DFT results

[r2SCAN] Ta₃Si (space group P4₂/n), isolated Fe solute atom: heat of solution of Fe = 0.58 eV, heat of solution of Fe at saturation = 0.78 eV, change of volume by one atom of Fe = -0.4 Å³, binding energy of Fe with a vacancy = 0.16 eV